Simulation summary

* reaction of [VO(H2O)5]²⁺ with HPO4²⁻ in water to give [VO(HPO4)(H2O)4] and H2O, ligand, in any protonation state: phosphate: PBE0-D3(BJ)/SMD//B3LYP-D4 with 12 explicit outer waters (remark: the same calculation in ωB97M-V/SMD missed its lab check; the method's mean absolute error on like measurements is 3.3 log units; a structure keeps a stray imaginary mode) log10 of the stability constant at 25 °C 8.1
* the aqueous equilibrium [Bi(C2H5NO2)(OH)(H2O)3]²⁺ + C2H4NO2⁻ ⇌ [Bi(C2H4NO2)2(H2O)3]⁺ + H2O, ligand, in any protonation state: glycinate: ωB97M-V/C-PCM//B3LYP-D4 with no outer waters (remark: the same calculation in ωB97M-V/SMD missed its lab check) log10 of the stability constant at 25 °C 20.8